* V3MoRu2 in P4/mmm: DFT (r2SCAN) wavelength (dip in reflectance) 630 nm, reflectance (dip in reflectance) 60 %
* BaLa₃Ru in C2/m: DFT (r2SCAN) wavelength (dip in reflectance) 500 nm, reflectance (dip in reflectance) 50 %
* Sr₅Ag₂N in Fmmm: r2SCAN+rVV10 wavelength (dip in reflectance) 550 nm, reflectance (dip in reflectance) 30 %
* V₅Mo₄Re in P4/mmm: DFT (r2SCAN) wavelength (dip in reflectance) 440 nm, reflectance (dip in reflectance) 54 %